- a-SiO2 (4.1 OH/nm²), reaction MoF6 → MoF5* + F* at a full inhibitor layer of trimethoxy(propyl)silane (bound by Si(nPr)(OMe)3 + H* → SiC5H13O2* + CH4O; 2.8 per nm²), less one molecule per cell,, 1.45 nm² periodic slab, gas held at 10 Pa: transition-state theory on optB88-vdW//r²SCAN+rVV10 (remark: not checked against measurements; an unconfirmed saddle; one patch of a glass that a learned potential made; the slab has a lower form; with estimated vibrations) Arrhenius activation energy E_a with the adsorbed state as initial state, T = 400 °C 0.79 eV, lg(k/s⁻¹) for the reaction starting from the adsorbed state, 400 °C 5.2, log10 of the one-way (forward) rate per site in s⁻¹ at 400 °C, with no reverse reaction -1.9